Simulation summary

reaction Al(CH3)3* → Al(CH3)2* + CH3* on Rh(211) precovered with 1.7 hfac per nm², 1.78 nm² cell, hfac: hexafluoroacetylacetonate | harmonic transition-state theory on RPBE//rev-vdW-DF2 (remark: the layer rearranges into a higher form than its reference, and a lower one may exist; an adsorbed state may be short-lived; it may split as it lands; the layer has a lower arrangement that the search missed; the search may have missed a lower arrangement of the layer; may be too fast, as any rise to the separated fragments isn't counted; the reactant is unbound in this method, so this means little) | 200 °C forward rate constant, log10(k/s⁻¹): 8.7 | 300 °C forward rate constant, log10(k/s⁻¹): 9.5 | 400 °C forward rate constant, log10(k/s⁻¹): 10.1
NH3* → NH2* + H* on Ru(10-15) with 1.2 2,3-dimethylbutadiene molecules per nm² preadsorbed, 1.69 nm² cell, dmbd: 2,3-dimethylbutadiene | harmonic transition-state theory on RPBE//rev-vdW-DF2 | 200 °C forward rate constant, log10(k/s⁻¹): 4.6 | 300 °C forward rate constant, log10(k/s⁻¹): 5.9 | 400 °C forward rate constant, log10(k/s⁻¹): 6.8 | log10 k_b (s⁻¹ per site, unit coverages) at 300 °C: -0.1
reaction Ir(C2H4)2(Cp)* → Ir(C2H4)2* + (Cp)* on Ir(211) precovered with 1.6 (Cp) per nm², surface cell area 1.82 nm² | harmonic transition-state theory on rev-vdW-DF2 (remark: this method missed its lab check on clean surfaces' barriers; an adsorbate's ring lies on the surface, and has nearly left its metal; the barrier may be too high, as the path starts above the reactants' lowest state; the saddle has no imaginary mode on a rigid slab; may be too fast, as any rise to the separated fragments isn't counted) | 200 °C forward rate constant, log10(k/s⁻¹): 10.9 | 300 °C forward rate constant, log10(k/s⁻¹): 11.2 | 400 °C forward rate constant, log10(k/s⁻¹): 11.5
MoH2Cp2* → MoH2(Cp)* + (Cp)* on Mo(110) at an O precoverage of 6.8 nm⁻², surface cell area 1.75 nm² | harmonic transition-state theory on rev-vdW-DF2 (remark: this method missed its lab check on clean surfaces' barriers; an adsorbate's ring lies on the surface, and has nearly left its metal; may be too fast, as any rise to the separated fragments isn't counted) | 200 °C forward rate constant, log10(k/s⁻¹): 9.9 | 300 °C forward rate constant, log10(k/s⁻¹): 10.5 | 400 °C forward rate constant, log10(k/s⁻¹): 10.9